Calculated properties

Within PBEsol, CoCuAl2 (#123) ([001] axis strained uniaxially by +3%) is found to have a density of electronic states g(E) within roughly 0.2 eV on either side of the Fermi level of 0.493 states/eV per atom, an average Fermi velocity of 4.316 10⁵ m/s and a max. atomic spin moment m_s of 0.000 μ_B.